At the r²SCAN+U level, Mo2 O6 Sn1 Zn1 (space group R3) shows a calculated minimum direct band gap of 1.86 eV.
At the r²SCAN+U level, Fe2 O5 P1 (space group I4$_{1}$md) shows a stabilisation energy of non-collinear magnetic order with respect to the lowest-energy collinear order of 0.0 meV per magnetic atom, an energy gain of noncollinear order at fixed geometry of 0.0 meV per magnetic atom, an energy gain of noncoplanar order over the lowest coplanar or collinear state of 0.0 meV per magnetic atom, a stabilisation energy of the lowest-energy order found (collinear or non-collinear) with respect to the candidate's own magnetic order of 0.0 meV per magnetic atom, a resultant moment per magnetic site with spin orientations relaxed of 0.00 μB and a magnetisation with non-collinear order allowed of 0.00 T.
At the r2SCAN level, Ta2 Zn1 Zr1 (space group Pmma) shows a volume per atom of 18.3 Å^3/atom.
At the r2SCAN level, a Mn4 Nb1 W1(11$\bar{2}$2) slab (space group P6$_{3}$mc) shows a surface energy of 2.41 J/m2.